| Crystal | Case | Method | Remark | Result |
|---|---|---|---|---|
| Pca2_1 ZrO₂ (101) slab in vacuum (12 cation layers) | c-axis polarization, 1×2 surface periodicity, positive face gaining and negative face losing 1 O²⁻ per 74 Å² | one-shot HSE06 on r2SCAN+rVV10 orbitals and geometries | this method missed its lab check; the k-mesh can miss a band edge | IE from the bulk valence band edge (P⁺ face) 7.65 eV; ionization energy (IE) from the bulk VBM at the face with negative polarization charge 7.06 eV |
| isolated slab with 4 metal-atom layers built from bulk P21/c Hf₀.₅Zr₀.₅O₂ in the (100) orientation | Hf planes alternating with Zr planes, no capping or adsorbates | one-shot HSE06 on r2SCAN+rVV10 orbitals and geometries | not checked against measurements; the k-mesh can miss a band edge | average ionization potential of the two surfaces 8.28 eV; electron affinity χ (two-surface average) 3.08 eV; calculated band gap E_g (counting any surface states) 5.20 eV |
| a free-standing (100) film of 6 cation layers cut from monoclinic (P21/c) HfO2 | with 1 × (O replaced by 2 F) on each face per 27 Å² cell | r2SCAN+rVV10 | the same calculation in HSE06 missed its lab check; the k-mesh can miss a band edge | E_vac − E_VBM(bulk) averaged over both surfaces 9.11 eV |
| free-standing (10-11) film of 4 cation layers cut from hexagonal (P-3m1) La2O3 | clean slab, indexed to a 3.9 × 3.9 × 6.1 Å bulk cell | HSE06 on r2SCAN+rVV10 geometries | not checked against measurements; the k-mesh can miss a band edge | average ionization potential of the two surfaces 2.83 eV; electron affinity χ (two-surface average) 0.83 eV; calculated band gap E_g (counting any surface states) 1.99 eV |
| wurtzite ZnO (0001) slab model (space group P63mc, 6 cation layers, no substrate) | bare, faces named by its polarization as cut | one-shot HSE06 on r2SCAN+rVV10 orbitals and geometries | not checked against measurements; the film left that phase as it relaxed, and what it became depends on the search; the k-mesh can miss a band edge | ionisation energy E_I on the P+ side 6.47 eV; IP on the negative side of the polarization 6.46 eV; electron affinity χ of the positively poled surface 3.45 eV; EA (negative polar face) 3.44 eV; calculated band gap E_g (counting any surface states) 3.02 eV |
| free-standing rutile (P42/mnm) TiO₂(001) slab with 10 cation layers | 2 by 2 cell, each surface having taken up 2 H₂O for every 84 Å² | r2SCAN+rVV10 | not checked against measurements; sensitive to the arrangement of H; the k-mesh can miss a band edge | average ionization potential of the two surfaces 7.22 eV; electron affinity χ (two-surface average) 4.69 eV; calculated band gap E_g (counting any surface states) 2.54 eV |
| Pca2_1 HfO₂ (100) slab in vacuum (6 cation layers) | polar axis c, 1×2 cell, bare, doped with 2 Gd for Hf and 1 O vacancy per 51 Å² cell, dopants in the middle layers | r2SCAN+rVV10 | not checked against measurements; the doped film is only metastable; the k-mesh can miss a band edge; 4f levels left out | IP (surface with the higher vacuum level) 7.67 eV; surface ionization potential on the side where the vacuum level lies lower 7.23 eV; electron affinity of the surface with the higher vacuum level 3.83 eV; electron affinity χ at the face with the lower vacuum level 3.39 eV; calculated band gap E_g (counting any surface states) 3.84 eV |